Simulation summary

hydrogenated amorphous silicon carbon nitride (SiCN:H) with 21 at.% H (model composition Si46N32C26H28), one Ne atom, in the ring of 11 Si, 5 C and 6 N atoms forming one cell's bottleneck, centered 1.83 Å from the closest atom of the undeformed glass, with a closest contact of 1.97 Å between Ne and H / r2SCAN+rVV10 (remark: the glass is a bond-switching model) / length of the jump through the saddle point 5.0 Å / max. net displacement of a matrix atom in the diffusion jump 0.1 Å / hopping barrier for that one jump from its shallower minimum, using coarser settings 0.33 eV / single-hop migration barrier from the deeper site (coarser settings) 0.34 eV
the gas-phase dissociative ionization e⁻ + GaCl(NH3) → GaCl⁺ + NH3 + 2 e⁻ / ωB97M-V//ωB97X-D3(BJ) (remark: not checked against measurements) / thermochemical reaction threshold ΔE(0 K) 10.30 eV